Compound	Symmetry	System	Functional	D(E) averaged from about 0.2 eV below to about 0.2 eV above EF [states/eV per atom]
NbIrCo	P63/mmc	at 12 GPa	DFT-LDA	0.726